Computed values

crystal  case  method  remark  result
two-atom system of uncharged In and W in free space  lowest electronic state found, head-on collision, by centre-of-mass energy  scalar-relativistic ωB97M-V  not checked against measurements; lacks spin-orbit coupling, which matters here  r_min(E = 1 eV) 2.157 angstrom; r_min(E = 3 eV) 2.035 angstrom; r_min(E = 10 eV) 1.796 angstrom; r_min(E = 30 eV) 1.531 angstrom; r_min(E = 100 eV) 1.237 angstrom
two-atom system of uncharged Na and Bi in free space  lowest electronic state found, head-on collision, by centre-of-mass energy  scalar-relativistic ωB97M-V  not checked against measurements  r_min(E = 300 eV) 0.798 angstrom; r_min(E = 1000 eV) 0.556 angstrom; r_min(E = 3000 eV) 0.3829 angstrom
two-atom system of uncharged Li and Ar in free space  lowest electronic state found, head-on collision, by centre-of-mass energy  scalar-relativistic PBE0  not checked against measurements  r_min(E = 1000 eV) 0.2376 angstrom; r_min(E = 3000 eV) 0.1243 angstrom
an isolated pair of neutral Co and Ag atoms  lowest electronic state found, head-on collision, by centre-of-mass energy  scalar-relativistic Hartree-Fock  not checked against measurements  r_min(E = 1 eV) 2.160 angstrom; r_min(E = 3 eV) 1.933 angstrom; r_min(E = 10 eV) 1.646 angstrom; r_min(E = 30 eV) 1.373 angstrom; r_min(E = 100 eV) 1.076 angstrom; r_min(E = 300 eV) 0.827 angstrom
an isolated pair of neutral S and Ar atoms  lowest electronic state found, head-on collision, by centre-of-mass energy  scalar-relativistic LDA  not checked against measurements  r_min(E = 1 eV) 1.893 angstrom; r_min(E = 3 eV) 1.672 angstrom; r_min(E = 10 eV) 1.434 angstrom; r_min(E = 30 eV) 1.207 angstrom; r_min(E = 100 eV) 0.950 angstrom; r_min(E = 300 eV) 0.681 angstrom
two-atom system of uncharged Xe and Hg in free space  lowest electronic state found, head-on collision, by centre-of-mass energy  scalar-relativistic CCSD(T)  not checked against measurements  r_min(E = 1 eV) 2.744 angstrom; r_min(E = 3 eV) 2.365 angstrom; r_min(E = 10 eV) 1.964 angstrom; r_min(E = 30 eV) 1.635 angstrom; r_min(E = 100 eV) 1.313 angstrom; r_min(E = 300 eV) 1.052 angstrom
two-atom system of uncharged Cu and Nb in free space  lowest electronic state found, head-on collision, by centre-of-mass energy  scalar-relativistic LDA  not checked against measurements  r_min(E = 1000 eV) 0.603 angstrom; r_min(E = 3000 eV) 0.4251 angstrom
two-atom system of uncharged S and Re in free space  lowest electronic state found, head-on collision, by centre-of-mass energy  scalar-relativistic PBE0  not checked against measurements  r_min(E = 300 eV) 0.818 angstrom; r_min(E = 1000 eV) 0.583 angstrom; r_min(E = 3000 eV) 0.4119 angstrom
two-atom system of uncharged Te and W in free space  lowest electronic state found, head-on collision, by centre-of-mass energy  scalar-relativistic CCSD(T)  not checked against measurements; lacks spin-orbit coupling, which matters here; less sure, as one determinant describes the pair poorly  r_min(E = 1 eV) 1.959 angstrom; r_min(E = 3 eV) 1.892 angstrom
an isolated pair of neutral Cr and Tc atoms  lowest electronic state found, head-on collision, by centre-of-mass energy  scalar-relativistic MP2  not checked against measurements  r_min(E = 100 eV) 0.986 angstrom; r_min(E = 300 eV) 0.793 angstrom; r_min(E = 1000 eV) 0.593 angstrom; r_min(E = 3000 eV) 0.4105 angstrom
two-atom system of uncharged S and Te in free space  lowest electronic state found, head-on collision, by centre-of-mass energy  scalar-relativistic Hartree-Fock  not checked against measurements  r_min(E = 1000 eV) 0.582 angstrom
two-atom system of uncharged Be and Re in free space  lowest electronic state found, head-on collision, by centre-of-mass energy  scalar-relativistic Hartree-Fock  not checked against measurements; lacks spin-orbit coupling, which matters here  r_min(E = 3 eV) 1.712 angstrom; r_min(E = 10 eV) 1.346 angstrom; r_min(E = 30 eV) 1.064 angstrom; r_min(E = 100 eV) 0.800 angstrom
two-atom system of uncharged F and Tl in free space  lowest electronic state found, head-on collision, by centre-of-mass energy  scalar-relativistic MP2  not checked against measurements; lacks spin-orbit coupling, which matters here  r_min(E = 1 eV) 1.534 angstrom; r_min(E = 3 eV) 1.487 angstrom; r_min(E = 10 eV) 1.375 angstrom; r_min(E = 30 eV) 1.208 angstrom; r_min(E = 100 eV) 0.969 angstrom
an isolated pair of neutral In and La atoms  lowest electronic state found, head-on collision, by centre-of-mass energy  scalar-relativistic LDA  not checked against measurements  r_min(E = 1000 eV) 0.733 angstrom; r_min(E = 3000 eV) 0.531 angstrom
an isolated pair of neutral Nb and Hf atoms  lowest electronic state found, head-on collision, by centre-of-mass energy  scalar-relativistic PBE0  not checked against measurements  r_min(E = 300 eV) 0.931 angstrom; r_min(E = 1000 eV) 0.699 angstrom; r_min(E = 3000 eV) 0.517 angstrom
two-atom system of uncharged Cl and Tl in free space  lowest electronic state found, head-on collision, by centre-of-mass energy  scalar-relativistic MP2  not checked against measurements  r_min(E = 300 eV) 0.858 angstrom; r_min(E = 1000 eV) 0.620 angstrom